Computed values

H atom transfer from adsorbed CH3CH(CH3)NCHCHNC(CH2)CH3 to the Al-terminated NiAl(100) surface, leaving CH3C(CH2)NCHCHNC(CH3)CH3* by r²SCAN+rVV10//rev-vdW-DF2 (remark: the same calculation in rev-vdW-DF2 missed its lab check) -> activation barrier from the adsorbed reactant 0.53 eV, energy of the transition state relative to the gas-phase reactant -4.87 eV